DFT results

- CuAg$_{2}$ [P3m1]: MS-B86bl DOS within ~0.4 eV of E$_{F}$ 0.273 states/eV per atom
- Ni$_{7}$V [Fm-3m], neutral point defect Va$_{\mathrm{Ni}}$ (next to 12 Ni), 32-atom supercell: SOGGA DOS within ~0.4 eV of E$_{F}$ 1.322 states/eV per atom, spin polarization near the Fermi level -28.54 %, net spin magnetisation per cell 7.441 μ_B, highest spin magnetic moment among all atomic sites 0.763 μ_B
- NbTa$_{2}$N$_{3}$ [P6$_{3}$/mmc]: PBEsol DOS within ~0.4 eV of E$_{F}$ 0.273 states/eV per atom
- IrZrAs [P31m], point defect Si$_{\mathrm{As}}$ (next to 3 Ir and 6 Zr), 1 of 9 replaced: PBEsol (remark: doubtful: the average over energy may be far from the value at the Fermi level itself, and can even change the other way) DOS within ~0.4 eV of E$_{F}$ 0.593 states/eV per atom
- Co$_{3}$La$_{3}$Sb [P6$_{3}$/m]: AM05 DOS within ~0.4 eV of E$_{F}$ 1.286 states/eV per atom, spin polarization near the Fermi level -43.41 %, highest spin magnetic moment among all atomic sites 1.138 μ_B
- Bi$_{2}$La$_{3}$S [P-3m1]: LDA DOS within ~0.4 eV of E$_{F}$ 0.351 states/eV per atom
- GaTa$_{2}$C MAX phase, point defect Sb$_{\mathrm{Ga}}$, 1 of 8 replaced: r²SCAN+D3(BJ) DOS within ~0.4 eV of E$_{F}$ 0.365 states/eV per atom
- W$_{3}$Si$_{5}$C$_{8}$ [Cm]: HSE12 DOS within ~0.4 eV of E$_{F}$ 0.133 states/eV per atom
- ordered Hf$_{1.5}$Zr$_{0.5}$N [P-3m1], point defect F$_{\mathrm{N}}$ (next to 6 Hf), 1 of 12 replaced: r²SCAN+rVV10 DOS within ~0.4 eV of E$_{F}$ 0.567 states/eV per atom
- NbPt2 [Immm], In substituting for Pt, 1 in 18: r2SCAN DOS within ~0.4 eV of E$_{F}$ 0.507 states/eV per atom
- PtLaSi$_{2}$ [Cmcm]: PBEsol DOS within ~0.4 eV of E$_{F}$ 0.361 states/eV per atom
- Pt2Cu5Zn [Pbam], Ga substituting for Cu (site 3 of 3), 1 in 20: HSE06 DOS within ~0.4 eV of E$_{F}$ 0.165 states/eV per atom
- SnZn$_{5}$La$_{2}$ [P2$_{1}$/m], point defect Ba$_{\mathrm{La}}$ (15-fold site), 1 of 8 replaced: r²SCAN+rVV10 DOS within ~0.4 eV of E$_{F}$ 0.456 states/eV per atom
- AlGaNAs [P222$_{1}$], neutral point defect v$_{\mathrm{Ga}}$, 32-atom supercell: LDA DOS within ~0.4 eV of E$_{F}$ 0.188 states/eV per atom
- VWTa$_{2}$S$_{8}$ [Pmm2]: r²SCAN+D3(BJ) DOS within ~0.4 eV of E$_{F}$ 0.291 states/eV per atom, spin polarization near the Fermi level -15.65 %, highest spin magnetic moment among all atomic sites 1.311 μ_B
- Hf$_{3}$O [R-3c]: MS-PBEl DOS within ~0.4 eV of E$_{F}$ 0.428 states/eV per atom
- Al$_{4}$Cu$_{3}$PdLa$_{2}$ [P-4m2], neutral point defect v$_{\mathrm{Cu}}$ (4-fold site), 40-atom supercell: r2SCAN DOS within ~0.4 eV of E$_{F}$ 0.582 states/eV per atom
- β-MoGe$_{2}$ [I4/mmm]: r²SCAN+D3(BJ) DOS within ~0.4 eV of E$_{F}$ 0.193 states/eV per atom
- ordered Hf$_{0.5}$Ti$_{1.5}$Al [P-3m1]: r²SCAN+rVV10 DOS within ~0.4 eV of E$_{F}$ 0.916 states/eV per atom
- Nb5SnGe2 [Fmmm], W substituting for Nb (site 2 of 3), 1 in 20: SOGGA DOS within ~0.4 eV of E$_{F}$ 0.498 states/eV per atom
- Fe2Si [P-3m1]: r2SCAN (remark: doubtful) DOS within ~0.4 eV of E$_{F}$ 0.416 states/eV per atom, spin polarization near the Fermi level 40.52 %, highest spin magnetic moment among all atomic sites 2.767 μ_B
- Ga8N3P3Sb2 [P1]: r2SCAN DOS within ~0.4 eV of E$_{F}$ 0.088 states/eV per atom
- AlGa$_{2}$N$_{2}$As [Pm], neutral point defect As$_{\mathrm{i}}$, 24-atom supercell: LDA DOS within ~0.4 eV of E$_{F}$ 0.134 states/eV per atom
- Ni$_{4}$Y$_{2}$GeAs$_{3}$ [P-4m2], neutral point defect v$_{\mathrm{Ni}}$ (site 1 of 3), 30-atom supercell: HSE06 DOS within ~0.4 eV of E$_{F}$ 0.353 states/eV per atom
- Ti2MoAu [Fm-3m], neutral Ti vacancy, 32-atom cell: r²SCAN+SOC DOS within ~0.4 eV of E$_{F}$ 0.730 states/eV per atom
- D019 SnTi$_{3}$ [P6$_{3}$/mmc], point defect Bi$_{\mathrm{Sn}}$, 1 of 6 replaced: rev-vdW-DF2 DOS within ~0.4 eV of E$_{F}$ 1.281 states/eV per atom
- Cu$_{3}$Au [Pmmm], point defect Pd$_{\mathrm{Au}}$, 1 of 8 replaced: r2SCAN DOS within ~0.4 eV of E$_{F}$ 0.279 states/eV per atom
- FeTaGe [P6$_{3}$mc]: r²SCAN+rVV10 DOS within ~0.4 eV of E$_{F}$ 0.427 states/eV per atom, spin polarization near the Fermi level -35.29 %, highest spin magnetic moment among all atomic sites 1.846 μ_B
- SnZnBa [P6$_{3}$/mmc]: r²SCAN+SOC DOS within ~0.4 eV of E$_{F}$ 0.279 states/eV per atom
- Ag7Al3 [P1], neutral Al vacancy (site 1 of 3), 30-atom cell: r2SCAN DOS within ~0.4 eV of E$_{F}$ 0.277 states/eV per atom
- RhWNb$_{6}$ [I4/mmm], neutral point defect Rh$_{\mathrm{Nb}}$ (8-fold site), 32-atom supercell: r2SCAN DOS within ~0.4 eV of E$_{F}$ 0.763 states/eV per atom
- ordered Hf$_{0.5}$Ti$_{1.5}$Pt$_{3}$Ni$_{3}$ [Fmm2]: BEEF-vdW (remark: doubtful: the average over energy may be far from the value at the Fermi level itself, and can even change the other way) DOS within ~0.4 eV of E$_{F}$ 0.614 states/eV per atom